I4/mcm TiSb$_2$ (110)/C2/m MgV$_2$O$_6$ (001) | r2SCAN+rVV10 | shortest interatomic distance across the interface 1.96 angstrom | interface dipole Δ 0.29 eV
Cmmm Nb$_5$B$_6$ (010)/P6$_3$mc MgTe (10$\bar{1}$0) | r2SCAN+rVV10 | shortest interatomic distance across the interface 2.70 angstrom | interface dipole Δ -0.39 eV
I41/amd Sn(100) on Fd-3m MgAl2O4(110) | r2SCAN+rVV10 | shortest interatomic distance across the interface 2.18 angstrom | interface dipole Δ -0.03 eV
P6$_3$/mmc MoSe$_2$ (0001)/Fd$\bar{3}$m Si (111) | r2SCAN+rVV10 | shortest interatomic distance across the interface 2.59 angstrom